{"formula": "amorphous form of InGaZnO4", "case": "Ga atom (bonded to 4 O at 1.78 to 1.90 Å), defect-free quenched configuration #8", "xc": "HSE06 on r2SCAN geometries", "remark": "such values missed their lab check; a learned potential made the glass", "⁷¹Ga C_Q [MHz]": 23.9}